Task: estimate the LDA result for HfTa$_{3}$Cr$_{8}$ (P-4m2, tetragonal).
Answer: calculated band-gap energy 0.00 eV

Task: estimate the HSE06 result for BaCaAuBi (F-43m).
Answer: calculated band-gap energy 0.66 eV

Q: What does PBEsol+DMFT give for PdNiF6 (R-3) (+2.25% shear strain between [0001] and [11-20])?
A: The largest long-lived d-shell local moment in the paramagnetic state is 1.907 μ_B and the max. d-shell μ$_{inst}$ is 1.934 μ_B.

Task: estimate the HSE06 result for ZnGeAsSb (Cc, monoclinic).
Answer: E$_{form}$ -0.14 eV atom⁻¹